Calculated properties

| Crystal | Symmetry | System | Method | Result |
|---|---|---|---|---|
| monoclinic ZrTiSn₂S₈ | P2/m | P-for-S substitution (P_S) (next to 2 Sn and 1 Ti), 1 in 16 | rVV10 | substitution energy 1.9 eV |
| tetragonal La₅Ag₄Al (110) | P4/mmm | 10.6 Å film | HSE06 | density of states within about 0.2 eV of the Fermi level 0.762 states/eV per atom |